{"formula": "PdAs2O6", "sg": "P-31m, trigonal", "xc": "r2SCAN meta-GGA", "volume [Å³/atom]": 10.6}
{"formula": "Mg3Mn4Fe9As8", "sg": "P4mm", "xc": "r2SCAN meta-GGA", "volume [Å³/atom]": 15.2}
{"formula": "KFe2P2", "sg": "I4/mmm, tetragonal", "xc": "r2SCAN+rVV10", "volume [Å³/atom]": 19.1}
{"formula": "Sr3Mg3P4", "sg": "Cmc2_1, orthorhombic", "xc": "HSE06 hybrid DFT", "calculated band gap [eV]": 2.00}
{"formula": "Ni2In-type MnNiGe", "xc": "r2SCAN+rVV10", "formation energy [eV/atom]": -0.32}
{"formula": "Al3O4F", "sg": "Cc, monoclinic", "xc": "r2SCAN+rVV10", "formation energy [eV/atom]": -3.38}
{"formula": "Pb2CrOsO6", "sg": "P4/mmm, tetragonal", "xc": "r2SCAN+U", "formation energy [eV/atom]": -1.53}
{"formula": "Rb2MoBr6", "sg": "I4/mmm, tetragonal", "xc": "r2SCAN meta-GGA", "net magnetic moment [μB/atom]": 0.00}
{"formula": "NaCoCrF6", "sg": "R3", "xc": "GGA-PBE", "formation energy [eV/atom]": -2.37}
{"formula": "YAl", "sg": "Cmcm", "xc": "GGA-PBE", "largest atomic moment [μB]": 0.07, "magnetisation [T]": 0.05, "size of the spin polarisation at Fermi level [%]": 17, "lead of parallel spins over the best other order [meV per magnetic atom]": 1}
{"formula": "monoclinic GaAlO3", "xc": "G0W0@r2SCAN, before the exciton", "calculated band gap by G0W0, before the exciton [eV]": 6.21}
{"formula": "MgAu2Al", "sg": "Fm-3m, cubic", "xc": "GGA-PBE", "formation energy [eV/atom]": -0.49}
{"formula": "NaBiPoI2", "sg": "R3m, rhombohedral", "xc": "optB86b-vdW", "volume [Å³/atom]": 36.2}
{"formula": "Li2PdO3", "sg": "C2/m", "xc": "GGA-PBE", "density [g/cm³]": 4.99, "energy above competing phases [meV/atom]": -114, "cohesive energy [eV/atom]": 4.01}
{"formula": "MnCo4Al3", "sg": "Im-3m, cubic", "xc": "r2SCAN meta-GGA", "formation energy [eV/atom]": -0.42}
{"formula": "Na5Cu4O9", "sg": "C2/m, monoclinic", "xc": "r2SCAN meta-GGA", "calculated least direct gap [eV]": 1.18}
{"formula": "Li2Ca3Sb4", "sg": "P2_1/c, monoclinic", "xc": "HSE06 hybrid DFT", "calculated least direct gap [eV]": 0.85}
{"formula": "Sc2CF2", "sg": "R-3m", "case": "start: r²SCAN", "xc": "GW (G0W0@r2SCAN)", "calculated band gap [eV]": 2.12}
{"formula": "BT8 Si", "xc": "r2SCAN meta-GGA", "net magnetic moment [μB/atom]": 0.00}
{"formula": "LiCrGeS4", "sg": "Imma", "xc": "r2SCAN meta-GGA", "largest atomic moment [μB]": 2.72, "magnetisation [T]": 0.00, "lead of parallel spins over the best other order [meV per magnetic atom]": -15}
{"formula": "Sc2Co3Si", "sg": "R-3m, rhombohedral", "xc": "r2SCAN meta-GGA", "largest atomic moment [μB]": 1.16, "magnetisation [T]": 0.37, "size of the spin polarisation at Fermi level [%]": 7, "lead of parallel spins over the best other order [meV per magnetic atom]": 29.2}
{"formula": "BaS·6H2O", "sg": "Pmm2, orthorhombic", "xc": "r2SCAN+rVV10", "density [g/cm³]": 2.66, "energy above competing phases [meV/atom]": 36, "cohesive energy [eV/atom]": 3.70}
{"formula": "BeP2O5F2", "sg": "I213", "xc": "r2SCAN+rVV10", "density [g/cm³]": 1.15, "energy above competing phases [meV/atom]": 38, "cohesive energy [eV/atom]": 5.32}
{"formula": "Cs2NaMnF6", "sg": "I4/mmm", "xc": "r2SCAN+U", "bulk modulus [GPa]": 41}
{"formula": "HfNi4B4", "sg": "P4_2/nmc, tetragonal", "xc": "GGA-PBE", "density [g/cm³]": 8.85, "energy above competing phases [meV/atom]": 118, "cohesive energy [eV/atom]": 6.02, "states at Fermi level [per eV per atom]": 0.50}
{"formula": "SrHg", "sg": "Fd-3m, cubic", "xc": "r2SCAN meta-GGA", "net magnetic moment [μB/atom]": 0.00}
{"formula": "Ca4SbPO", "sg": "P4/nmm, tetragonal", "xc": "r2SCAN+rVV10", "volume [Å³/atom]": 23.4}
{"formula": "CdZnCl4", "sg": "Fd-3m, cubic", "xc": "r2SCAN+rVV10", "calculated least direct gap [eV]": 2.05}
{"formula": "TaSb2", "sg": "C2/m, monoclinic", "xc": "GGA-PBE", "density [g/cm³]": 10.21, "cohesive energy [eV/atom]": 4.65, "states at Fermi level [per eV per atom]": 0.13}
{"formula": "CsRbKSb", "sg": "F-43m, cubic", "xc": "HSE06 hybrid DFT", "calculated least direct gap [eV]": 1.72}
{"formula": "LaAuAs", "sg": "P4/nmm", "xc": "r2SCAN meta-GGA", "volume [Å³/atom]": 24.5}
{"formula": "scheelite EuAsO4", "xc": "r2SCAN meta-GGA", "density [g/cm³]": 6.60, "energy above competing phases [meV/atom]": -162, "cohesive energy [eV/atom]": 5.04}